Calculated properties

DFT-r2SCAN predicts that the Mg-N pair (Mg on Cu's site and interstitial N) in copper [Fm-3m, cubic] (108-site supercell, 3.05 Å apart, sharing 3 host neighbours, N beside 6 Cu) has a change in the relaxation volume on pairing of 0.2 Å³, a largest displacement of a host atom of 0.18 Å, a Bader charge of Mg of 1.53 e, a shortest Mg-Cu distance of 2.57 Å, a displacement of Mg off the lattice site of 0.01 Å and a Bader charge of N of -1.22 e.
DFT-r2SCAN gives P→Al substitution (P in place of Al) at the Σ3 (112)[1-10] symmetric tilt GB in CsCl-structure RuAl (most stable site, one solute atom per 0.87 nm²) (remark: the host has moments that may be an artifact) a shortest P-Ru distance from the solute of 2.37 Å, a shortest P-Al distance from the solute of 2.77 Å, a Bader charge of the P solute of -0.39 e and a Voronoi volume of the P solute of 12.7 Å³.
CCSD(T)//ωB97X-D3(BJ) gives gaseous Pb(OH) (name: hydroxolead) (remark: not checked against measurements) a vertical ionization energy of 7.06 eV, an adiabatic ionization energy of 6.98 eV, a vertical electron affinity of 0.67 eV, an adiabatic electron affinity of 0.79 eV and an anion vertical detachment energy of 0.83 eV.
r2SCAN+rVV10 predicts that the reaction Hf-O + H2O → Hf-OH + H-O of one molecule with one Hf-O bond in amorphous HfSiO4 (at one 2.1 Å bond picked for a low transition state, with the attacked Hf bonded to 5 O, and the leaving O to 3 Hf at angles of 97° and 108° to the bond) (remark: a learned potential made the glass) has a calculated gap of the cell at Γ (before the molecule comes) of 4.79 eV and a calculated gap of the cell at Γ (with the molecule beside it, before it reacts) of 4.86 eV.
rev-vdW-DF2 gives CH2NH2_ads on molybdenum (321) (remark: this method missed its lab check) a formation energy (against CH4(g), NH3(g) and H2(g)) of -0.26 eV.
transition-state theory on HSE06-D3(BJ)//r2SCAN+rVV10 gives the reaction [C4H9S]* + HfCl4 → Cl* + [C4H9S]HfCl3 at a full inhibitor layer of butanethiol (bound by BuSH + OH* → C4H9S* + H2O; 5.6 per nm²) on Cu2O(100) with 5.6 bridging OH per nm² (a model of copper's native oxide) (1.43 nm² cell, gas at 10 Pa) (remark: not checked against measurements; from a constrained structure, not a true saddle; with estimated vibrations) a Arrhenius activation energy of the reaction from the adsorbed state (250 °C) of 3.64 eV, a log10 of the rate constant of the reaction from the adsorbed state in s⁻¹ (250 °C) of -22.6 and a log10 of the reaction probability per collision (250 °C) of -36.4.
HSE06 on r2SCAN geometries gives interstitial Na in amorphous La2Si2O7 (Fermi level at mid-gap) (remark: not checked against measurements; a learned potential made the glass) a most stable charge state of 1 e.
harmonic transition-state theory on optB88-vdW//rev-vdW-DF2 predicts that the reaction Rh(CH2CHCH2)(CO)2* → Rh(CH2CHCH2)(CO)* + CO* on Rh(111) (remark: the same calculation in rev-vdW-DF2 missed its lab check on barriers) has a log10 of the forward rate constant in s⁻¹ (200 °C) of 10.6, a log10 of the forward rate constant in s⁻¹ (300 °C) of 11.1, a log10 of the forward rate constant in s⁻¹ (400 °C) of 11.4, a log10 of the backward rate constant in s⁻¹ (300 °C, per site at unit coverages) of 10.0 and a log10 of the reaction probability per collision from the gas (300 °C) of 0.0.
B3LYP-D4/C-PCM predicts that the aqueous oxidation of the Si-H bond of Si(SiH3)F2-H (a cluster model of silicon) by H2O2 (3 further explicit waters, etchant at 1 mol/L, multistep oxidation) (remark: this method missed its lab check) has a Gibbs energy rise at 25 °C (between the two points that set ωB97M-V's barrier) of 75.0 kJ/mol.
RPBE//r2SCAN+rVV10 gives initially clean w-ZnO(10-10) after exchanging 4.5 O per nm² for 2 Br each (1.34 nm² cell) (remark: a rebuilt layer, which a real surface needn't reach) a shift of the vacuum level from the unmodified surface (against the potential deep in the slab) of 0.67 eV.
r2SCAN+rVV10 gives the reaction N(surface) + 3 HCl(g) → 3 Cl(surface) + NH3(g) on β-Si3N4(10-10) (bare starting surface) after loss of 2.3 N/nm² and uptake of 3 Cl per N lost (1.32 nm² cell) (remark: not checked against measurements; a rebuilt layer, which a real surface needn't reach) a mean reaction energy (from zero up to this coverage) of -5.01 eV and a mean reaction energy (from 1.5 per nm² up to this coverage) of -3.43 eV.
DFT-r2SCAN gives layered hexagonal phase of ZnO with a magnesium cation fraction of 16.7%, constrained to stay flat (clamped to the wurtzite phase's (0001) plane at 0% biaxial strain, one quasi-random Zn40Mg8O48 cell) (remark: not checked against measurements) a lattice constant a of 3.241 Å and a lattice constant c of 4.814 Å.
ωB97M(2)//PBE0-D3(BJ) gives the gas-phase reaction TiCl3(dmp) → TiCl3 + dmp (dmp: 3-dimethylaminopropyl) (remark: not checked against measurements) a bond dissociation enthalpy at 298 K of 285.6 kJ/mol.
scalar-relativistic r2SCAN gives the V–Ta pair (neutral atoms, isolated) (lowest electronic state found, positive if the Ta end is positive) a dipole moment (1.3 Å apart) of -0.23 D, a dipole moment (1.4 Å apart) of -0.25 D, a dipole moment (1.5 Å apart) of -2.17 D, a dipole moment (1.6 Å apart) of -2.03 D, a dipole moment (1.8 Å apart) of -1.52 D and a dipole moment (2 Å apart) of -1.40 D.
r2SCAN+rVV10 gives a free-standing (011) film of 8 cation layers cut from polar orthorhombic (Pca21) HfO2 (polar axis c, at +1.5% biaxial strain, bare) (remark: not checked against measurements; it may have no barrier to the lower form; only metastable) a mean cation Bader charge in cation layer 7 (counted from the polarization's positive face) of 2.64 e and a mean cation Bader charge in cation layer 8 (counted from the polarization's positive face) of 2.60 e.
DFT-HSE06 predicts that H at an interstitial site in amorphous In-Zn oxide (In:Zn = 1:2 at. ratio) (mean over samples, Fermi level at the conduction band minimum, against ½H2) (remark: a learned potential made the glass; the activation energy is too high, to judge by measurements) has a lowest formation energy plus long-range migration barrier (charge +1) of 0.04 eV.
PBE0-D3(BJ) gives gaseous OsO3 a Os-O distance (centre to ligand) of 1.677 Å, an intrinsic atomic orbital charge on the central Os of 1.65 e and a Bader charge on the central Os of 2.19 e.
rev-vdW-DF2//r2SCAN+rVV10 predicts that the reaction O-Ta(NtBu)(NEt2)2* + H2O → O-Ta(NtBu)(NEt2)(OH)* + HNEt2 (co-reactant's ligand exchange; following O-H* + Ta(NtBu)(NEt2)3 → O-Ta(NtBu)(NEt2)2* + HNEt2; the grafted Ta is bonded to two O of the surface) on amorphous InGaZnO4 with 6.9 OH per nm² (1.16 nm² cell) (remark: r2SCAN+rVV10 missed its lab check on barriers; a higher saddle may lie on the way; one patch of a glass that a learned potential made; the reference surface relaxed to a lower form) has an activation barrier (from the adsorbed state) of 0.82 eV, a transition-state energy (relative to the separated reactants) of -0.08 eV and a reverse barrier (from the adsorbed products) of 0.63 eV.
transition-state theory on optB88-vdW//r2SCAN+rVV10 gives the reaction [CHO2]* + MoO2Cl2 → Cl* + [CHO2]MoO2Cl* at a full inhibitor layer of HCOOH (bound by HCOOH + OH* → CHO2* + H2O; 4.5 per nm²), less one molecule per cell, on a-Al2O3 slab with 7.2 surface OH per nm² (1.11 nm² cell, gas at 10 Pa) (remark: not checked against measurements; one patch of a glass that a learned potential made; other bonds change too; the product can fall back, so it assumes a further step that takes 1 s; the slab has a lower form; with estimated vibrations) a log10 of the net rate per site in s⁻¹, ignoring competing reactions (250 °C) of -10.0, a log10 of the net rate per site in s⁻¹, ignoring competing reactions (400 °C) of -10.8 and a log10 of the net rate per site in s⁻¹, ignoring competing reactions (550 °C) of -11.2.
r2SCAN+rVV10//rev-vdW-DF2 gives atomic B adsorbed on Al/Sc-terminated Al3Sc(111) (remark: the same calculation in rev-vdW-DF2 missed its lab check; the surface itself rearranges; an adsorbed atom has sunk below the surface) a formation energy (against BH3(g) and H2(g)) of -0.30 eV.
scalar-relativistic r2SCAN predicts that the Ge–Y pair (neutral atoms, isolated) (lowest electronic state found, the interaction energy over the bare nuclei's repulsion) (remark: not checked against measurements) has a screening function (0.3 Å apart) of 0.134, a screening function (0.35 Å apart) of 0.105, a screening function (0.4 Å apart) of 0.0835, a screening function (0.45 Å apart) of 0.0670, a screening function (0.5 Å apart) of 0.0549 and a screening function (0.6 Å apart) of 0.0363.
r2SCAN on HSE06 geometries predicts that the complex formed by a substitutional Ge atom and N at an interstitial site in c-silicon (charge 0, spin 1/2, about Cs symmetry, nucleus: Si with 4 Si at 2.36 to 2.45 Å, 5.67 Å from the atom with the most spin) (remark: the isotropic part lacks core polarization) has an isotropic ²⁹Si hyperfine coupling a of -91.0 MHz and an axial ²⁹Si hyperfine coupling b (A∥ = a + 2b) of -6.48 MHz.
ωB97M-V//ωB97X-D3(BJ) predicts that the Rh⁺ + N2 + 2e⁻ product channel in the electron ionization of gas-phase Rh(N2) (remark: not checked against measurements; an atom's spin-orbit lowering may be too small) has a thermochemical threshold energy at 0 K of 8.07 eV.
DFT-r2SCAN predicts that the Σ73 (1 1 12)[1-10] symmetric tilt grain boundary in bcc W (remark: this method missed its lab check) has a grain boundary energy of 2.131 J/m² and an excess volume per area of 0.21 Å.
r2SCAN+rVV10 gives a single Cu adatom on Ta(110) with Ga in a quarter of its top layer (remark: the added element's arrangement is assumed) a distance to the nearest Ta atom (at the easiest hop's saddle) of 2.52 Å, a height above the clean surface's outermost atom (at the easiest hop's saddle) of 1.96 Å, a Bader charge (at the easiest hop's saddle) of -0.38 e and a magnitude of its Hirshfeld spin moment (at the easiest hop's saddle) of 0.00 μB.
PBE0-D3(BJ)/SMD//B3LYP-D4 gives Si-C cleavage by F⁻(aq) in Si(OH)2F-CH2SiH3 (cluster model for SiC or SiCO) (3 further explicit waters, etchant at 1 mol/L, associative path) (remark: this method missed its lab check) a Gibbs energy of the reactant complex relative to the separated reactants (25 °C) of 11.3 kJ/mol, a Gibbs energy of the first transition state relative to the separated reactants (Si-F forms, 25 °C) of 40.0 kJ/mol, a Gibbs energy of the intermediate relative to the separated reactants (adduct, 25 °C) of 23.1 kJ/mol, a Gibbs energy of the second transition state relative to the separated reactants (Si-C breaks and H transfer, 25 °C) of 142.0 kJ/mol and a Gibbs energy of the product complex relative to the separated reactants (25 °C) of -65.9 kJ/mol.
PBE0-D3(BJ)//ωB97X-D3(BJ) gives the gas-phase dissociative electron attachment e⁻ + MgMe2 → MgMe + CH3⁻ (remark: not checked against measurements) a thermochemical threshold energy at 0 K of 2.63 eV.
scalar-relativistic PBE0 gives the Na–Ba pair (neutral atoms, isolated) (lowest electronic state found, spin-unrestricted) (remark: unlike r2SCAN's) a net number of unpaired spins (0.5 Å apart) of 3 and a net number of unpaired spins (0.9 Å apart) of 1.
DFT-r2SCAN predicts that polar orthorhombic (Pca21) Hf0.5Zr0.5O2 with Mg on 3.12% of the cation sites and W on 3.12% of the cation sites (stress-free, one quasi-random Hf15Zr15MgWO64 cell) (remark: not checked against measurements) has a Hill bulk modulus of 194 GPa and a Hill shear modulus of 106 GPa.
HSE06-D3(BJ)//r2SCAN+rVV10 predicts that tetrakis(dimethylamido)hafnium adsorbed on a full inhibitor layer of acetic acid (bound by AcOH + OH* → C2H3O2* + H2O; 4.1 per nm²) on amorphous TiO2 with 4.1 OH per nm² (1.46 nm² cell) (remark: not checked against measurements; one patch of a glass that a learned potential made) has a molecular adsorption energy (negative if bound) of -1.00 eV.
scalar-relativistic CCSD(T) gives the P–Ru pair (neutral atoms, isolated) (lowest electronic state found, relative to the separate atoms) (remark: not checked against measurements) an interaction energy (0.2 Å apart) of 11801.2 eV, an interaction energy (0.25 Å apart) of 7229.2 eV, an interaction energy (0.3 Å apart) of 4756.1 eV, an interaction energy (0.35 Å apart) of 3316.4 eV, an interaction energy (0.4 Å apart) of 2353.1 eV and an interaction energy (0.45 Å apart) of 1677.5 eV.
HSE06-D3(BJ)//r2SCAN+rVV10 predicts that the reaction O-H* + WCl5 → O-WCl4* + HCl on methylated amorphous SiO2 with 2.8 × 10¹⁴ Si-CH3/cm² and 1.4 × 10¹⁴ OH/cm² (SiOCH model) (1.45 nm² cell) (remark: r2SCAN+rVV10 missed its lab check on barriers; one patch of a glass that a learned potential made; the slab may have a lower form) has an activation barrier (from the adsorbed state) of 0.65 eV and a transition-state energy (relative to the separated reactants) of -0.38 eV.